Compound & System & Method & Remark & Result \\
\hline
N_O in low-density a-InGaZnO$_4$ (5.24 g/cm³) & mean over sites & DD-PBE0 & a learned potential made the glass; not checked against measurements, and a related check on crystals missed & transition level (+/−) below E$_c$ 1.60 eV; transition level (+/−) above E$_v$ 2.18 eV \\
O_i in a-In$_2$O$_3$ & at a site where it rests at charge 0 as a peroxide ion, with O bonded to In at 2.16 Å, In at 2.22 Å, and O bonded to In at 2.11 Å, In at 2.33 Å, In at 2.53 Å & HISS & a learned potential made the glass; not checked against measurements, and a related check on crystals missed; one site in one model & transition level (0/2−) below E$_c$ 0.63 eV; transition level (0/2−) above E$_v$ 2.29 eV \\
fluorine incorporated in place of oxygen in an amorphous oxide of In, Ga and Zn in the atomic ratio 1:3:2 & at an O site originally bonded to Ga at 1.84 Å, Ga at 1.85 Å, Zn at 1.99 Å & r²SCAN & a learned potential made the glass; not checked against measurements; one site in one model; the ion has left its site, so it's more like an interstitial near a neutral vacancy & transition level (+/−) below E$_c$ -0.41 eV \\
interstitial molecular O$_2$ in amorphous indium zinc oxide (In:Zn = 1:3) & at a site beside a void where it rests at charge 0 as a triplet O2 molecule, with O bonded to no metal, and O bonded to Zn at 2.27 Å & DD-PBE0 & a learned potential made the glass; not checked against measurements, and a related check on crystals missed; one site in one model & acceptor level (0/−) below E$_c$ 1.27 eV \\